First-principles data

formula, system, theory, remark, result
the reaction Rh(CH2CHCH2)3* + H* → Rh(CH2CHCH2)2* + CH3CHCH2* on Al/Rh-terminated RhAl(110), -, r2SCAN+rVV10//rev-vdW-DF2, this method puts whole depositions too far uphill, ΔE of reaction with adsorbates at infinite separation -2.47 eV
"SiOCH model surface of methylated a-SiO₂ (2.8 Si-CH₃/nm², 1.4 OH/nm²)", "reaction Ru(chd)(CO)3 → Ru(chd)(CO)2* + CO (Ru(chd)(CO)3 = tricarbonyl(1,3-cyclohexadiene)ruthenium) at a full inhibitor layer of acetic acid (bound by AcOH + OH* → C2H3O2* + H2O; 0.7 per nm²), 1.45 nm² cell", rev-vdW-DF2//r2SCAN+rVV10, not checked against measurements; one patch of a glass that a learned potential made; the slab may have a lower form, "reaction energy to the adsorbed products, relative to the separated reactants 0.83 eV; reaction energy including product desorption, relative to the separated reactants 1.04 eV"